hydroxyl-covered monoclinic HfO2(001) with a bridging OH density of 7.6 × 10¹⁴ cm⁻², surface Hf atom (bonded to 6 O, and to O of the adsorbate; 1.1 Å below the adsorbate-free surface's top heavy atom) beside intact adsorbed HCOOH, coverage 0.95 per nm²
functional: PBEsol ΔSCF on r2SCAN+rVV10 geometries
remark: its lab check passed, but had no case like this; at best metastable, as a reacted form is lower; less sure for a transition metal in a compound
core-level Hf 4f7/2 binding-energy shift (relative to the substrate's own line): 0.10 eV